crystal  symmetry  case  theory  remark  result
LuNiAl2(110) surface  Cmcm  t_film = 11.1 Å  r2SCAN  -  mean density of states in a window of roughly ±0.2 eV centred on EF 0.537 states/eV per atom
Ag2SiTe3(010) surface  P2_1/c  t_film = 7.3 Å  PBEsol  -  E_vac − E_VBM 5.04 eV
BaCoSO  P2_1/m  As on the S site (As_S), site fraction 1/8  BEEF-vdW  doubtful: it includes the strain energy of another functional's geometry  substitutional energy 2.18 eV
IrCo2NiGa4(11-20) surface  R-3m  t_film = 6.2 Å  HSE06  -  magnetic moment per atom 0.43 μ_B/atom
SrMoGeO5  C2/c  neutral H at an interstitial site (H_i), simulation box of 32 atoms  r2SCAN  -  total spin moment per cell 9 μB; largest single-site spin moment (m_max) 1.557 μB
Ba2SrAg6  P-31m  neutral antisite Sr on the Ba sublattice (Sr_Ba), simulation box of 27 atoms  PBEsol  -  mean density of states in a window of roughly ±0.4 eV centred on EF 0.401 states/eV per atom
SrS2  C2/c  N on the S site (N_S), site fraction 1/16  optPBE-vdW  -  total spin moment per cell 1 μB; largest single-site spin moment (m_max) 0.408 μB
InGa6P3NSb3  Cm  -  PET-OMat-S (machine-learned potential)  -  bulk modulus 57 GPa
ordered Ga0.2Al0.8P0.2As0.8(100) surface  Imm2  t_film = 4.0 Å  LDA  doubtful: it includes the strain energy of another functional's geometry  γ_surf 0.79 J/m^2
MgIn2VO6  R3  neutral antisite vanadium on the Mg sublattice, simulation box of 40 atoms  r2SCAN  -  total spin moment per cell 7 μB; largest single-site spin moment (m_max) 1.520 μB
Cd3Al2GaBi3Te3  Cm  -  HSE06  -  formation energy from the elements -0.31 eV/atom
BeCd2SeTe2(010) surface  Imm2  t_film = 8.5 Å  PBEsol  -  conduction band minimum below the vacuum level 3.79 eV
K2Li2ZrTe4  C222  vanadium on the Zr site, site fraction 1/4  HISS  doubtful: the step to a band edge, which was taken from another method's bands, may not hold here  calculated maximum gap around the Fermi energy 2.006 eV; calculated occupied-unoccupied gap 2.006 eV
ordered W0.25Mo0.75SeTe  Cm  -  rVV10  -  mh* (harmonic average over directions) 1.101 m_0
InSb2Te4  R-3m  -  HSE03  -  mean density of states in a window of roughly ±0.2 eV centred on EF 0.401 states/eV per atom
TiVRu  I4mm  Hf on the Ti site (Hf_Ti), site fraction 1/9  r2SCAN  -  mean density of states in a window of roughly ±0.4 eV centred on EF 0.499 states/eV per atom
Sc5IrPt4(110) surface  P4/mmm  t_film = 9.3 Å  r2SCAN  -  avg. NN distance rNN 2.725 Å; film thickness t from the outermost nuclear positions 7.033 Å; separation of the closest pair of atoms 2.607 Å
stannite Cu2HgSiTe4  -  -  r2SCAN0  -  calculated maximum gap around the Fermi energy 1.688 eV; calculated occupied-unoccupied gap 1.688 eV
LaRu  P6_3/mmc  -  rev-vdW-DF2  -  mean density of states in a window of roughly ±0.2 eV centred on EF 0.522 states/eV per atom; average vF 5.935 10⁵ m/s
Al5As2Sb3  Cm  -  PBEsol  -  cell volume per atom 26.6 Å³ per atom
In3Al2NP4  Cm  -  MACE-MPA-0+D3(BJ) (machine-learned potential)  -  formation energy from the elements -0.31 eV/atom
AgCdAlTe3  Cm  Na substituting for Cd, 1 in 6  HSE06  -  substitutional energy 0.23 eV
MnFe3Ni2  P4mm  Pt on the Ni site (Pt_Ni) (next to 6 Fe, 4 Mn and 4 Ni), 12.5% Pt-doped  BEEF-vdW  -  mean density of states in a window of roughly ±0.4 eV centred on EF 1.076 states/eV per atom; spin polarisation in the vicinity of the Fermi level -44.76 %; total spin moment per cell 50.36 μB; largest single-site spin moment (m_max) 3.181 μB
Sr2YCu3O6(101) surface  P4/mmm  t_film = 3.6 Å  HSE06  -  calculated bandgap energy 0.00 eV